Simulation summary

Crystal, Case, Theory, Remark, Transition-state Al–I bond length for the bond being broken [Å], q_Bader(ads) at the TS [e], Zero-point energy correction to the forward activation energy [eV]
the reaction Al(Me-amd)I* → Al(Me-amd)* + I* on Al/Cu-terminated η2-CuAl(001) (axes b < c < a), "Me-amd: N,N'-dimethylacetamidinate", rev-vdW-DF2, the saddle has no imaginary mode on a rigid slab, 4.04, -1.62, -0.03